Simulation summary

compound & system & method & remark & result \\
\hline
amorphous multicomponent oxide with In, Ga and Zn cations in a mole ratio of 10:1:1 & In atom (bonded to 6 O at 2.09 to 2.40 Å) (the higher in coupling of 2 such), pristine structure from quench run 6 & HSE06 on r2SCAN geometries & such values missed their lab check, which had only other elements; a learned potential made the glass & quadrupole coupling C_Q of ¹¹⁵In 275 MHz \\
amorphous In-Ga-Zn oxide (In:Ga:Zn = 5:1:6) & In atom (bonded to 5 O; 3.46 Å from the defect) at an O vacancy (charge +2; the missing O was bonded to 2 In and 1 Ga; nearest metals Ga at 1.8 Å, In at 2.4 Å, In at 2.6 Å, Zn at 3.2 Å and In at 3.5 Å) & LAK on r2SCAN geometries & such values missed their lab check, which had only other elements; a learned potential made the glass & quadrupole coupling C_Q of ¹¹⁵In 231 MHz \\
amorphous multicomponent oxide with In, Ga and Zn cations in a mole ratio of 2:1:2 & In atom (neighbours O at 2.07, 2.16, 2.21 and 2.52 Å; H at 1.76 Å; nearest metal Ga at 3.08 Å; 1.76 Å from the defect) at an O vacancy holding one H (charge +1; as H on metal; the missing O was bonded to 2 In and 1 Zn; nearest metals In at 2.1 Å, Zn at 2.5 Å, Zn at 2.6 Å, In at 2.7 Å and Zn at 3.2 Å) & HSE06 on r2SCAN geometries & such values missed their lab check, which had only other elements; a learned potential made the glass & quadrupole coupling C_Q of ¹¹⁵In -408 MHz; field-gradient asymmetry η 0.16 \\
a-In$_{2}$O$_{3}$ & In atom (bonded to 5 O at 2.00 to 2.33 Å), pristine structure from quench run 5 & HSE06 on r2SCAN geometries & such values missed their lab check, which had only other elements; a learned potential made the glass & quadrupole coupling C_Q of ¹¹⁵In -255 MHz \\
amorphous ternary oxide containing indium and gallium in a mole ratio of 3 to 1 & In atom (bonded to 5 O; 2.52 Å from the defect) at interstitial H (charge -1; as a hydroxyl; nearest metals In at 2.5 Å, In at 2.5 Å, In at 2.8 Å, In at 3.0 Å and In at 3.3 Å) & r2SCAN & such values missed their lab check, which had only other elements; a learned potential made the glass; it may ionize in a larger cell; metals trap two of the electrons, and in HSE06 such forms are almost never as stable as charge +1; includes a lasting rearrangement of the glass & quadrupole coupling C_Q of ¹¹⁵In 181 MHz; field-gradient asymmetry η 0.79 \\
amorphous ternary oxide containing indium and gallium in a mole ratio of 1 to 2 & In atom (bonded to 5 O; 3.87 Å from the defect) at an O vacancy holding one H (charge -1; as H on metal; the missing O was bonded to 3 Ga; nearest metals Ga at 1.6 Å, In at 2.2 Å, Ga at 2.3 Å, Ga at 2.9 Å and Ga at 3.4 Å) & HSE06 on r2SCAN geometries & such values missed their lab check, which had only other elements; a learned potential made the glass; metals trap two of the electrons, and in HSE06 such forms are almost never as stable as charge +1; the sign means little, as η is near 1 & quadrupole coupling C_Q of ¹¹⁵In 327 MHz \\
amorphous ternary oxide containing indium and zinc in a mole ratio of 2 to 1 & In atom (bonded to 6 O at 2.12 to 2.22 Å), pristine structure from quench run 4 & r2SCAN & such values missed their lab check, which had only other elements; a learned potential made the glass & quadrupole coupling C_Q of ¹¹⁵In 145 MHz; field-gradient asymmetry η 0.84 \\
amorphous ternary oxide containing indium and zinc in a mole ratio of 1 to 2 & In atom (bonded to 5 O; to 6 O without the defect; 3.80 Å from the defect) at interstitial H (charge -1; as H on metal; nearest metals Zn at 1.7 Å, Zn at 1.8 Å, In at 2.9 Å, Zn at 3.0 Å and Zn at 3.2 Å) & HSE06 on r2SCAN geometries & such values missed their lab check, which had only other elements; a learned potential made the glass; usually not the lowest form at this charge & quadrupole coupling C_Q of ¹¹⁵In 148 MHz \\
amorphous InGaZnO4 of low density (5.24 g/cm³) & In atom (bonded to 5 O; 3.77 Å from the defect) at an O vacancy holding two H (charge 0; as two H on metals; the missing O was bonded to 1 In, 1 Ga and 1 Zn; nearest metals Ga at 1.7 Å, Zn at 2.0 Å, In at 2.6 Å, Zn at 3.0 Å and In at 3.6 Å) & r2SCAN & such values missed their lab check, which had only other elements; a learned potential made the glass; includes a lasting rearrangement of the glass & quadrupole coupling C_Q of ¹¹⁵In -354 MHz; field-gradient asymmetry η 0.28 \\
amorphous ternary oxide containing indium and zinc in a mole ratio of 5 to 1 & In atom (bonded to 6 O; 2.18 Å from the defect) at an O vacancy (charge +2; the missing O was bonded to 4 In; nearest metals In at 2.2 Å, In at 2.2 Å, In at 2.4 Å, In at 2.4 Å and In at 3.0 Å) & HSE06 on r2SCAN geometries & such values missed their lab check, which had only other elements; a learned potential made the glass & quadrupole coupling C_Q of ¹¹⁵In -163 MHz \\
amorphous ternary oxide containing indium and gallium in a mole ratio of 2 to 1 & In atom (bonded to 6 O at 2.04 to 2.38 Å), pristine structure from quench run 8 & r2SCAN & such values missed their lab check, which had only other elements; a learned potential made the glass; the sign means little, as η is near 1 & quadrupole coupling C_Q of ¹¹⁵In -225 MHz; field-gradient asymmetry η 0.97 \\
amorphous multicomponent oxide with In, Ga and Zn cations in a mole ratio of 1:4:1 & In atom (bonded to 6 O; 2.76 Å from the defect) at interstitial H (charge -1; as a hydroxyl; nearest metals Ga at 2.5 Å, Ga at 2.6 Å, In at 2.8 Å, Ga at 2.8 Å and Ga at 3.6 Å) & HSE06 on r2SCAN geometries & such values missed their lab check, which had only other elements; a learned potential made the glass; metals trap two of the electrons, and in HSE06 such forms are almost never as stable as charge +1; the sign means little, as η is near 1 & quadrupole coupling C_Q of ¹¹⁵In -166 MHz \\
amorphous multicomponent oxide with In, Ga and Zn cations in a mole ratio of 4:1:1 & In atom (bonded to 6 O; 3.94 Å from the defect) at interstitial H (charge +1; as a hydroxyl; nearest metals Zn at 2.3 Å, Ga at 2.5 Å, In at 2.6 Å, In at 3.4 Å and In at 3.4 Å) & HSE06 on r2SCAN geometries & such values missed their lab check, which had only other elements; a learned potential made the glass; includes a lasting rearrangement of the glass & quadrupole coupling C_Q of ¹¹⁵In -244 MHz \\
amorphous ternary oxide containing indium and gallium in a mole ratio of 1 to 1 & In atom (bonded to 5 O; 3.53 Å from the defect) at an O vacancy holding one H (charge +1; as H on metal; the missing O was bonded to 1 In and 2 Ga; nearest metals Ga at 1.6 Å, In at 2.1 Å, Ga at 2.1 Å, In at 3.5 Å and Ga at 3.7 Å) & LAK on r2SCAN geometries & such values missed their lab check, which had only other elements; a learned potential made the glass & quadrupole coupling C_Q of ¹¹⁵In -262 MHz \\
amorphous multicomponent oxide with In, Ga and Zn cations in a mole ratio of 3:2:1 & In atom (bonded to 5 O; 3.98 Å from the defect) at interstitial H (charge -1; as H on metal; nearest metals In at 1.8 Å, In at 2.2 Å, Ga at 3.0 Å, Zn at 3.6 Å and In at 3.7 Å) & HSE06 on r2SCAN geometries & such values missed their lab check, which had only other elements; a learned potential made the glass; usually not the lowest form at this charge; includes a lasting rearrangement of the glass & quadrupole coupling C_Q of ¹¹⁵In 174 MHz \\
amorphous In-Ga-Zn oxide (In:Ga:Zn = 2:1:3) & In atom (bonded to 6 O; to 5 O without the defect; 2.72 Å from the defect) at interstitial H (charge -1; as a hydroxyl; nearest metals Zn at 2.5 Å, Zn at 2.6 Å, Zn at 2.6 Å, Ga at 2.7 Å and In at 2.7 Å) & HSE06 on r2SCAN geometries & such values missed their lab check, which had only other elements; a learned potential made the glass; it may ionize in a larger cell; metals trap two of the electrons, and in HSE06 such forms are almost never as stable as charge +1 & quadrupole coupling C_Q of ¹¹⁵In 294 MHz \\
amorphous multicomponent oxide with In, Ga and Zn cations in a mole ratio of 3:1:1 & In atom (neighbours O at 1.99, 2.06, 2.18, 2.29 and 2.61 Å; nearest metal In at 3.16 Å; 2.46 Å from the defect) at an O vacancy (charge +2; the missing O was bonded to 3 In; nearest metals In at 2.2 Å, In at 2.5 Å, In at 3.1 Å, Ga at 3.5 Å and In at 3.5 Å) & HSE06 on r2SCAN geometries & such values missed their lab check, which had only other elements; a learned potential made the glass; the sign means little, as η is near 1 & quadrupole coupling C_Q of ¹¹⁵In -511 MHz; field-gradient asymmetry η 0.94 \\
amorphous multicomponent oxide with In, Ga and Zn cations in a mole ratio of 3:1:2 & In atom (bonded to 4 O; to 6 O without the defect; 2.69 Å from the defect) at an O vacancy (charge 0; the missing O was bonded to 2 In, 1 Ga and 1 Zn; nearest metals In at 1.7 Å, Ga at 1.8 Å, In at 2.7 Å, Zn at 2.7 Å and Ga at 3.6 Å) & r2SCAN & such values missed their lab check, which had only other elements; a learned potential made the glass & quadrupole coupling C_Q of ¹¹⁵In -317 MHz; field-gradient asymmetry η 0.67 \\
amorphous multicomponent oxide with In, Ga and Zn cations in a mole ratio of 1:1:2 & In atom (bonded to 6 O; to 5 O without the defect; 3.94 Å from the defect) at an O vacancy (charge +2; the missing O was bonded to 4 Zn; nearest metals Zn at 1.9 Å, Zn at 2.2 Å, Zn at 2.4 Å, Zn at 2.7 Å and Zn at 2.9 Å) & r2SCAN & such values missed their lab check, which had only other elements; a learned potential made the glass & quadrupole coupling C_Q of ¹¹⁵In 247 MHz; field-gradient asymmetry η 0.88 \\
amorphous In-Ga-Zn oxide (In:Ga:Zn = 1:2:1) & In atom (bonded to 5 O at 2.06 to 2.24 Å), defect-free, quenched sample 5 & r2SCAN & such values missed their lab check, which had only other elements; a learned potential made the glass & quadrupole coupling C_Q of ¹¹⁵In -247 MHz; field-gradient asymmetry η 0.59 \\
amorphous multicomponent oxide with In, Ga and Zn cations in a mole ratio of 2:1:1 & In atom (bonded to 6 O; 3.62 Å from the defect) at interstitial H (charge -1; as H on metal; nearest metals In at 1.8 Å, In at 2.1 Å, In at 2.8 Å, Ga at 3.1 Å and In at 3.2 Å) & HSE06 on r2SCAN geometries & such values missed their lab check, which had only other elements; a learned potential made the glass; usually not the lowest form at this charge & quadrupole coupling C_Q of ¹¹⁵In 169 MHz \\
amorphous In-Ga oxide (In:Ga = 1:5) & In atom (with a share of the trapped electrons; neighbours O at 2.12, 2.14, 2.17 and 2.29 Å; nearest metal Ga at 2.66 Å; 1.8 Å from the defect) at an O vacancy (charge 0; the missing O was bonded to 1 In and 2 Ga; nearest metals Ga at 1.5 Å, In at 1.8 Å, Ga at 2.3 Å, Ga at 3.2 Å and Ga at 3.4 Å) & HSE06 on r2SCAN geometries & such values missed their lab check, which had only other elements; a learned potential made the glass & quadrupole coupling C_Q of ¹¹⁵In 395 MHz; field-gradient asymmetry η 0.47 \\
amorphous ternary oxide containing indium and zinc in a mole ratio of 1 to 1 & In atom (bonded to 5 O; 3.18 Å from the defect) at interstitial H (charge +1; as a hydroxyl; nearest metals Zn at 2.5 Å, Zn at 2.6 Å, Zn at 2.6 Å, In at 2.6 Å and In at 2.8 Å) & r2SCAN & such values missed their lab check, which had only other elements; a learned potential made the glass & quadrupole coupling C_Q of ¹¹⁵In -142 MHz; field-gradient asymmetry η 0.85 \\
amorphous In-Ga-Zn oxide (In:Ga:Zn = 5:1:3) & In atom (bonded to 6 O; 3.01 Å from the defect) at an O vacancy with one H 2.5 Å away (charge -1; as H on metal; the missing O was bonded to 3 In and 1 Zn; the metals nearest to the vacant site are In at 1.6 Å, In at 1.8 Å, Zn at 2.7 Å, In at 2.7 Å and In at 3.3 Å) & HSE06 on r2SCAN geometries & such values missed their lab check, which had only other elements; a learned potential made the glass; metals trap two of the electrons, and in HSE06 such forms are almost never as stable as charge +1 & quadrupole coupling C_Q of ¹¹⁵In -257 MHz \\